When a tantalum-on-hafnium substitution neighboring an aluminum-on-hafnium substitution in ferroelectric orthorhombic HfO2 (charge +1, spin 1/2, about C1 symmetry, nucleus: Hf with 7 O at 2.02 to 2.46 Å, 2.46 Å from the atom with the most spin) is calculated with hybrid DFT (HSE06) (remark: the electron may be partly the host's own), the spin density integrated over the atom's Voronoi cell is -0.006 electrons and the atomic d spin population ρ_d (PAW sphere) is -0.006 electrons.